First-principles data

When Zn on In's site in InAl3As4 (space group P-43m) (an ordered alloy) is calculated with hybrid DFT (HSE06), the distance from the Zn atom to its nearest neighbour, As (charge -1) is 2.47 Å and the displacement of the Zn atom from the lattice site (charge -1) is 0.00 Å.